{"formula": "4H-SiC", "sg": "P63mc", "case": "F on C's site, 4H polytype, hexagonal (h) C site, charge +1, F relaxed off the site", "xc": "r2SCAN + T-matrix", "remark": "not checked against measurements; the defect's scattering is probably a little low; a weak resonance can come from the cell's size", "resonant phonon-scattering frequency [THz]": 4.0}
{"formula": "diamond cubic Si", "sg": "Fd-3m", "case": "interstitial Ti, charge +1, 3 unpaired electrons", "xc": "HSE06 (partly with r2SCAN force constants) + T-matrix", "remark": "not checked against measurements; leaves out scattering by the defect's spin or reorientation", "resonant phonon-scattering frequency [THz]": 7.2}
{"formula": "C", "sg": "Fd-3m", "case": "Sc on C's site, charge +1", "xc": "r2SCAN + T-matrix", "remark": "not checked against measurements; rough, as its electronic state depends on the k-points", "resonant phonon-scattering frequency [THz]": 3.9}
{"formula": "zinc blende indium phosphide", "case": "scandium atom occupying an indium lattice site (Sc_In), zero net charge", "xc": "r2SCAN + T-matrix", "remark": "not checked against measurements", "resonant phonon-scattering frequency [THz]": 2.9}
{"formula": "boron nitride (BN)", "sg": "F-43m", "case": "B-site Zn, in the q = -1 charge state", "xc": "HSE06 (partly with r2SCAN force constants) + T-matrix", "remark": "not checked against measurements; the defect's scattering is probably a little low; a weak resonance can come from the cell's size", "resonant phonon-scattering frequency [THz]": 6.9}
{"formula": "zinc blende boron phosphide", "case": "tin atom occupying a phosphorus lattice site (Sn_P), in the q = -1 charge state", "xc": "PBEsol (partly with r2SCAN force constants) + T-matrix", "remark": "not checked against measurements", "resonant phonon-scattering frequency [THz]": 4.1}
{"formula": "zinc-blende GaAs", "sg": "F-43m", "case": "Cl on As's site, charge +2", "xc": "HSE06 (partly with r2SCAN force constants) + T-matrix", "remark": "not checked against measurements; the defect's scattering is probably a little low; a weak resonance can come from the cell's size; rough, as a distortion around the defect is nearly unstable", "resonant phonon-scattering frequency [THz]": 1.4}
{"formula": "wurtzite aluminum nitride", "sg": "P6_3mc", "case": "interstitial boron (B_i), in the q = +3 charge state", "xc": "PBEsol (partly with r2SCAN force constants) + T-matrix", "remark": "not checked against measurements; the defect's scattering is probably a little low; a weak resonance can come from the cell's size; from a small supercell, whose images affect the defect strongly", "resonant phonon-scattering frequency [THz]": 4.8}